1. Al3GaO6 [Cm]: r²SCAN (remark: doubtful: it includes the strain energy of another functional's geometry) formation energy from the elements -2.9 eV atom⁻¹
2. O2 Si1 [C222_1], (110)-oriented surface, 4.3 Å film: HSEsol VBM depth below vacuum 9.8 eV [measured: O2 Si1 (amorphous): ionisation energy = 9.4 eV]